[RPBE ΔSCF on r²SCAN+rVV10 geometries] gaseous (1,5-cyclooctadiene)(ethylcyclopentadienyl)iridium (Ir(EtCp)(cod)), C atom (bonded to 3 C and Ir), isolated gas-phase molecule (remark: its lab check passed, but lacked some of these elements): core-level C 1s binding energy (from the vacuum level, calibrated to one measured line) = 290.09 eV, core-level C 1s binding-energy shift (relative to C bonded to 4 H in gaseous CH4) = -0.75 eV
[r²SCAN+rVV10] borophosphosilicate glass (Si28B6P4O75, B:P:Si = 3:2:14), reaction B-O + NH3 → B-NH2 + H-O of one molecule with one B-O bond, one reaction site chosen for a low transition state: 1.38 Å bond, attacked B 3-fold coordinated by O, leaving O linked to 1 B and 1 P at 140° from the bond (remark: the glass is a bond-switching model; other bonds change too): zero-point correction to the transition-state energy (relative to the free gas and the empty glass) = 0.14 eV, zero-point correction to the reaction energy (from the free gas and the empty glass) = 0.10 eV
[DFT-LDA] Y–Ti co-doped polar o-phase ZrO2 (Pca2_1) with Y on 12.5% and Ti on 6.25% of cation sites, compensated by vacancies on 3.12% of O sites, cell and ions relaxed to zero stress, single Zr26Y4Ti2O62 SQS cell (remark: the polar phase is strongly distorted): mean static permittivity (at fixed strain) = 27.9, static permittivity along the long axis a (at fixed strain) = 22.3, static permittivity along b (at fixed strain) = 27.8, static permittivity along the polar axis c (at fixed strain) = 33.7
[hybrid DFT (HSE06)] corundum (alumina), F substituting for O paired with H in an interstitial position, charge state +1, total spin 1/2, approximate point group C1 (remark: this charge is never the stable one): net spin on all the Al atoms = 0.01 electrons, net spin on all the F atoms = 0.03 electrons, net spin on all the H atoms = 0.66 electrons, net spin on all the O atoms = 0.29 electrons